First-principles data

crystal & theory & remark & result \\
\hline
TiAl(101)/Y₂SiO₅(001) & r²SCAN+rVV10 with HSE06 band edges & - & electron barrier 2.48 eV \\
Cd(0001)/tetragonal zirconia-type ZrO₂(101) & r²SCAN+rVV10 with HSE06 band edges & - & electron barrier 1.14 eV \\
P-3m1 Ag2F(01-11) on F-43m BP(110) & r²SCAN+rVV10 with HSE06 band edges & this method failed a lab check: a barrier's change between two metals on one substrate & electron barrier 1.18 eV; hole barrier 0.77 eV \\
Tl(0001)/tetragonal zirconia-type HfO₂(101) & r²SCAN+rVV10 with HSE06 band edges & - & electron barrier 1.70 eV \\